Simulation summary

| compound | space group | system | method | remark | result |
|---|---|---|---|---|---|
| elementary step H2* → 2 H* on the Si-terminated (112) surface of tetragonal WSi2 bearing 9.6 preadsorbed N per nm² | - | surface cell area 1.24 nm² | harmonic transition-state theory on optB88-vdW//rev-vdW-DF2 | the same calculation in rev-vdW-DF2 missed its lab check on clean surfaces' barriers; the layer has a lower arrangement that the search missed; the surface itself rearranges; counts from the reactant's rearranged layer; the top may be too high, as its layer is in a higher form than the reactant's; may include a further rebuilding of the surface | base-10 logarithm of the reaction probability per incident gas molecule at 300 °C, if not blocked by the layer -13.5 |
| a-InZnO (In:Zn = 5:1) | - | O atom (bonded to 4 In; 3.97 Å from the defect) at an O vacancy (charge +2; the missing O was bonded to 4 In; nearest metals In at 2.2 Å, In at 2.2 Å, In at 2.4 Å, In at 2.4 Å and In at 3.0 Å) | HSE06 on r²SCAN geometries | such values missed their lab check; a learned potential made the glass; the sign means little, as η is near 1 | C_Q(¹⁷O) -2.03 MHz |
| O interstitial in amorphous In-Ga-O (In:Ga = 1:1) | - | at a site where it relaxes in charge state 0 to a peroxide ion, with O–In bonds of 2.26, 2.31 and 2.41 Å on one O and 2.16 and 2.30 Å on the other | HSE06 (relaxed in HSE06) | a learned potential made the glass; not checked against measurements, and a related check on crystals missed; one site in one model; a lower form of another sort isn't counted | (0/-1) charge transition level below the CBM 0.66 eV; (-1/-2) charge transition level below the CBM 1.59 eV; (0/-1) charge transition level above the VBM 1.97 eV; (-1/-2) charge transition level above the VBM 1.04 eV |
| amorphous In-Ga-Zn-O (In:Ga:Zn = 2:1:2) | - | In atom (bonded to 6 O; 3.75 Å from the defect) at an O vacancy (charge +2; the missing O was bonded to 2 In and 1 Ga; nearest metals Ga at 2.0 Å, In at 2.2 Å, In at 2.5 Å, Ga at 3.3 Å and Zn at 3.6 Å) | HSE06 on r²SCAN geometries | such values missed their lab check, which had only other elements; a learned potential made the glass; includes a lasting rearrangement of the glass | ¹¹⁵In quadrupole coupling C_Q (eQV_zz/h) 97 MHz |
| C | Fd-3m | Se on C's site, net spin 1 μB at charge -1 and 0 μB at charge -2, in a metastable form at charge -1 | HSE06 | such values missed their lab check | emission bandwidth at 0 K for hole capture by a center of charge -2 0.23 eV |
| one manganese atom adsorbed on a 1T-phase SnS2 monolayer | - | - | r²SCAN+rVV10 | - | d_min(adatom–S) at the lowest-energy adsorption site 2.34 Å; adatom z coordinate at its ground-state site, with the clean surface's topmost atom at z = 0 0.36 Å; Bader charge at the lowest-energy site 1.08 e; Hirshfeld spin moment (absolute value) of the adsorbed atom at its global-minimum adsorption site 4.25 Bohr magnetons |
| HfZrO4 | Pc | La on Zr's site next to a vacancy of O, polar orthorhombic phase, Hf and Zr in alternate (001) planes, charge +1, on the O site with 2 Zr at 2.04 to 2.16 Å and 1 Hf at 2.13 Å, atom: Zr with 7 O at 2.00 to 2.89 Å, 2.4 Å from the defect | PBEsol ΔSCF on r²SCAN geometries | such values missed their lab check, which had only other elements | Zr 3d core-level shift relative to the perfect crystal 0.16 eV |
| single Hf atom adsorbed on monolayer WS2 | - | - | PBEsol | the same calculation in r2SCAN+rVV10 missed its lab check on barriers; a closer site of lower spin may have been missed; the adatom is metastable, as it's lower once it enters or rearranges the surface; assumes that the spin changes freely along the path; functionals disagree on its spin | hopping barrier along the easiest diffusion direction 0.649 eV |
| (101) surface of α-cristobalite SiO2 with 4.9 Q³ silanols/nm² | - | band of the O-H stretch of weakly hydrogen-bonded OH bonded to Si and Zn (one mode per cell) at the reacting site after the step Zn-O-H* + Hf(NMe2)4 → Zn-O-Hf(NMe2)3* + HNMe2 (earlier: ZnMe2 binds at O-H and loses Me as CH4, then H2O replaces the grafted group's Me with OH, releasing CH4), cell area 1.6 nm² | rev-vdW-DF2 | such values missed their lab check in r2SCAN+rVV10; the product may have lower forms | ν̃_harm 3460 cm^-1 |
| bare α-Al2O3(0001) | - | reaction SiH4 → SiH3* + H* (dissociative adsorption), 1.37 nm² cell | HSE06-D3(BJ)//r²SCAN+rVV10 | - | calculated initial band gap Eg of the thin slab with its surface states 6.16 eV; highest occupied level of the slab relative to the vacuum level before the reaction -7.44 eV; lowest unoccupied energy level of the starting slab with respect to vacuum -1.28 eV |
| cubic Ta | Im-3m, cubic | S trapped at a vacancy, vacancies in thermal equilibrium, S2 partial pressure of 1 bar, neglecting compound formation | r²SCAN+rVV10 on rescaled r²SCAN geometries | not checked against measurements; beyond the dilute limit, so only a formal value | log₁₀ ceq (dissolved S atoms per host atom, T = 100 °C) 5.3; log₁₀ ceq (dissolved S atoms per host atom, T = 400 °C) 1.3; log₁₀ ceq (dissolved S atoms per host atom, T = 800 °C) -0.5 |
| rhombohedral LaAlO3 | R-3c, rhombohedral | (H_i–F_O) defect complex, charge 0, C1 symmetry, atom: the defect's F, with 1 Al, 1 H and 2 La as neighbours | r2SCAN | - | highest single-atom vibrational wavenumber with all other atoms frozen 444 cm^-1; Einstein wavenumber along the intermediate principal axis (all other atoms fixed) 401 cm^-1; single-atom vibrational frequency in the softest direction with all other atoms frozen 323 cm^-1 |
| bare ZrN(100) | - | ordered monolayer of the amine C4H11N (R-NH2 → RNH2*, R = butyl) | optB88-vdW on rev-vdW-DF2 geometries | not checked against measurements; a small difference, which magnifies errors | reaction energy per additional molecule as coverage goes from 3.18 to 3.82 nm⁻² (negative if favourable) -0.9 eV; reaction energy per additional molecule as coverage goes from 3.82 to 4.77 nm⁻² (negative if favourable) -1.2 eV |
| Zr substituting for Al at the (112)[1-10] symmetric tilt grain boundary in θ-CuAl2 | - | one solute atom per 0.83 nm² | r2SCAN | not checked against measurements; the fracture surfaces are metastable | Rice-Wang embrittlement energy per solute atom, signed negative for embrittlers and positive for cohesion enhancers, solute at its lowest-energy site on either fracture surface 0.15 eV; change in work of separation per area, solute in the most favourable surface site on either side of the fracture 0.03 J/m^2; free-surface segregation energy ΔE_seg^FS in CuAl2, relative to the solute on a substitutional bulk site, for the most stable site on either fracture surface (negative = segregation favored) -0.15 eV |
| Al(111) (clean surface) | - | ordered monolayer of the carboxylic acid C3H6O2 (R-COOH → RCOO* + ½ H2, R = ethyl), molecular coverage 3.63 nm⁻², 1 per periodic cell | optB88-vdW on rev-vdW-DF2 geometries | not checked against measurements; a thicker slab binds a little more weakly | reaction energy per molecule relative to the uncoated surface and gas-phase molecules (negative = favorable) -2.07 eV |
| breaking of the Zr-O bond in a cluster model of ZrO2, Zr(OH)3-OZr(OH)3, on reaction with F⁻ in the aqueous phase | - | explicit solvation by 2 further H2O, 1 mol dm⁻³ etchant, mechanism in which the metal first coordinates the new ligand | B3LYP-D4/C-PCM | this method missed its lab check; the metal has fewer neighbors than in many solids, so may react far more easily than its film; the metal may hold too few waters; ωB97M-V's barriers on metals are below measured ones; forms with a further bridge, which can be much lower, were left out | free energy difference at 25 °C between the two points that fix the ωB97M-V barrier (upper minus lower) 50.4 kJ mol⁻¹ |